[r²SCAN+rVV10//rev-vdW-DF2] oxygen adatom on oxygen-precovered rhodium (211) (7.9 × 10¹⁴ preadsorbed atoms/cm²), 1.78 nm² cell (remark: the same calculation in rev-vdW-DF2 missed its lab check on clean surfaces; the layer rearranges into a higher form than its reference, and a lower one may exist; the slab's lower magnetic state isn't used): ΔE_form (ref. H2O(g) and H2(g)) = 0.94 eV